Computed values

| Formula | Space group | System | Functional | Remark | Isotropic hyperfine coupling constant of ¹⁷⁷Hf [MHz] | Axial part (A∥ − A_iso)/2 of the ¹⁷⁷Hf hyperfine tensor [MHz] |
|---|---|---|---|---|---|---|
| monoclinic hafnium oxide | P2_1/c | defect pair of magnesium incorporated on the hafnium sublattice and nitrogen incorporated on the oxygen sublattice (Mg_Hf–N_O), charge 0, spin 1/2, on the O site with 3 Hf at a mean 2.08 Å, about C1 symmetry, nucleus: Hf with 7 O at 2.05 to 2.25 Å, 3.02 Å from the atom with the most spin | HSE06 | the isotropic part lacks core polarization | 21.8 | 2.25 |
| HfZrO4 (HZO) | Pc | defect pair of silicon incorporated on the hafnium sublattice and the oxygen self-interstitial (Si_Hf–O_i), polar orthorhombic phase, Hf and Zr in alternate (001) planes, charge -1, spin 1/2, about C1 symmetry, nucleus: Hf with 7 O at 2.04 to 2.22 Å, 3.42 Å from the atom with the most spin | DD-PBE0 on HSE06 geometries | this charge is never the stable one; the isotropic part lacks core polarization | -8.92 | 1.22 |